Y2MgS4 (Pnma)
functional: DD-RSH-CAM with spin-orbit coupling
calculated difference between the lowest direct and fundamental band gaps (E$_{dir}$ − E$_{g}$) in DD-RSH-CAM: 0.00 eV

CaCd2P2 (P-3m1)
functional: DD-RSH-CAM with spin-orbit coupling
calculated difference between the lowest direct and fundamental band gaps (E$_{dir}$ − E$_{g}$) in DD-RSH-CAM: 0.00 eV

Ca$_{2}$O$_{3}$Sr (No. 164)
functional: DD-RSH-CAM with spin-orbit coupling
calculated difference between the lowest direct and fundamental band gaps (E$_{dir}$ − E$_{g}$) in DD-RSH-CAM: 0.31 eV

Mg3CdS4 (Cmmm)
functional: DD-RSH-CAM with spin-orbit coupling
calculated difference between the lowest direct and fundamental band gaps (E$_{dir}$ − E$_{g}$) in DD-RSH-CAM: 0.10 eV